Simulation summary

Formula	Case	Method	Remark	Result
CH3CC* dissociation into CH3C* and C* on the Ru/Si-terminated (110) surface of CsCl-type RuSi	-	harmonic transition-state theory on r2SCAN+rVV10//rev-vdW-DF2	the same calculation in rev-vdW-DF2 missed its lab check on barriers; a much lower path may exist	log10 of the forward rate constant in s⁻¹ (200 °C) -4.0; log10 of the forward rate constant in s⁻¹ (300 °C) -1.1; log10 of the forward rate constant in s⁻¹ (400 °C) 0.9; log10 of the backward rate constant in s⁻¹ (300 °C, per site at unit coverages) 3.8
CCHCHCCHC* → CHCCHCHC* + C* on N-precovered Rh(111) (4.0 N/nm²)	1.01 nm² cell	harmonic transition-state theory on RPBE//rev-vdW-DF2	the layer rearranges into a higher form than its reference, and a lower one may exist	log10 of the forward rate constant in s⁻¹ (200 °C) 0.4; log10 of the forward rate constant in s⁻¹ (300 °C) 2.7; log10 of the forward rate constant in s⁻¹ (400 °C) 4.4; log10 of the backward rate constant in s⁻¹ (300 °C, per site at unit coverages) 2.0
AlH2Cl* → AlHCl* + H* on the Al-terminated RuAl(100) surface	-	harmonic transition-state theory on rev-vdW-DF2	this method missed its lab check on barriers	log10 of the forward rate constant in s⁻¹ (200 °C) 3.6; log10 of the forward rate constant in s⁻¹ (300 °C) 5.3; log10 of the forward rate constant in s⁻¹ (400 °C) 6.5; log10 of the backward rate constant in s⁻¹ (300 °C, per site at unit coverages) 9.5; log10 of the reaction probability per collision from the gas (300 °C) 0.0
the reaction CH2CH* → CH2* + CH* on Si-terminated ZrSi2(021) (axes c < a < b)	-	harmonic transition-state theory on r2SCAN+rVV10//rev-vdW-DF2	the same calculation in rev-vdW-DF2 missed its lab check on barriers	log10 of the forward rate constant in s⁻¹ (200 °C) 3.0; log10 of the forward rate constant in s⁻¹ (300 °C) 4.8; log10 of the forward rate constant in s⁻¹ (400 °C) 6.0; log10 of the backward rate constant in s⁻¹ (300 °C, per site at unit coverages) 1.5
NH3* decomposition to NH2* and H* on the (111) face of iridium carrying 3.1 acetylacetonate groups per square nanometer	1.61 nm² cell, acac: acetylacetonate	harmonic transition-state theory on optB88-vdW//rev-vdW-DF2	the same calculation in rev-vdW-DF2 missed its lab check on clean surfaces' barriers; the layer rearranges into a higher form than its reference, and a lower one may exist; the layer has a lower arrangement that the search missed; the layer rearranges into a lower form than its reference; the search may have missed a lower arrangement of the layer	log10 of the forward rate constant in s⁻¹ (200 °C) 2.7; log10 of the forward rate constant in s⁻¹ (300 °C) 4.5; log10 of the forward rate constant in s⁻¹ (400 °C) 5.9
loss of one O atom from adsorbed CH2C(N)CH2O to the Cu(111) surface, leaving CH2C(CH2)N* and O*	-	harmonic transition-state theory on r2SCAN+rVV10//rev-vdW-DF2	the same calculation in rev-vdW-DF2 missed its lab check on barriers	log10 of the forward rate constant in s⁻¹ (200 °C) 1.3; log10 of the forward rate constant in s⁻¹ (300 °C) 3.4; log10 of the forward rate constant in s⁻¹ (400 °C) 4.9; log10 of the backward rate constant in s⁻¹ (300 °C, per site at unit coverages) 6.1
loss of one F atom from adsorbed AlH3F to the Ru(0001) surface, leaving AlH3* and F*	-	harmonic transition-state theory on optB88-vdW//rev-vdW-DF2	the same calculation in rev-vdW-DF2 missed its lab check on barriers	log10 of the forward rate constant in s⁻¹ (200 °C) -7.8; log10 of the forward rate constant in s⁻¹ (300 °C) -4.2; log10 of the forward rate constant in s⁻¹ (400 °C) -1.6; log10 of the backward rate constant in s⁻¹ (300 °C, per site at unit coverages) 11.6
loss of one H atom from adsorbed BH2N(CH3)2 to the Mo(111) surface, leaving BHN(CH3)2* and H*	-	harmonic transition-state theory on RPBE//rev-vdW-DF2	-	log10 of the forward rate constant in s⁻¹ (200 °C) 13.0; log10 of the forward rate constant in s⁻¹ (300 °C) 13.1; log10 of the forward rate constant in s⁻¹ (400 °C) 13.1; log10 of the backward rate constant in s⁻¹ (300 °C, per site at unit coverages) 9.2; log10 of the reaction probability per collision from the gas (300 °C) 0.0